formula	symmetry	case	functional	mean atomic volume [Å3/atom]
Ag1 C1 Zr2	P63/mmc, hexagonal	+1% biaxial strain in the (0001) plane	PET-OMat-S (machine-learned potential)	18